r2SCAN on HSE06 geometries run on m-ZrO₂, calcium–titanium complex (CaZr–TiZr), charge -1, spin 1/2, about C1 symmetry, nucleus: O with 1 Ti at 1.86 Å, 1 Zr at 2.14 Å and 1 Ca at 2.56 Å, 2.17 Å from the atom with the most spin (remark: this charge is never the stable one; in a test radical the isotropic part was over 25% off the all-electron value) finished: ¹⁷O isotropic hyperfine coupling constant = -67.4 MHz, ¹⁷O anisotropic HFCC A_aniso (A∥ = A_iso + 2A_aniso) = -60.3 MHz
DFT-HSE06 run on monoclinic HfO2 (P21/c), vanadium (V, which isn't a vacancy) on Hf's site, charge 0, spin 1/2, about C1 symmetry, nucleus: O with 1 V at 1.88 Å and 2 Hf at 2.10 to 2.17 Å, 1.88 Å from the atom with the most spin finished: ¹⁷O isotropic hyperfine coupling constant = 6.14 MHz, ¹⁷O anisotropic HFCC A_aniso (A∥ = A_iso + 2A_aniso) = -4.84 MHz, quadrupolar coupling constant χ of oxygen-17 = -2.90 MHz, η_EFG = 0.44, net spin within the atom's Voronoi cell = -0.007 electrons, s contribution to the site's PAW-sphere spin magnetisation = -0.001 electrons
r2SCAN on HSE06 geometries run on θ-Al2O3 (C2/m), Hf on Al's site next to a vacancy of Al, charge 0, spin 1, on the Al site with 4 O at a mean 1.77 Å and the Al site with 4 O at a mean 1.77 Å, about Cs symmetry, nucleus: O with 3 Al at 1.76 to 1.88 Å, 2.67 Å from the atom with the most spin, mean of 2 alike (remark: the ground state is unsure; in a test radical the isotropic part was over 25% off the all-electron value) finished: ¹⁷O isotropic hyperfine coupling constant = -1.61 MHz, ¹⁷O anisotropic HFCC A_aniso (A∥ = A_iso + 2A_aniso) = -2.94 MHz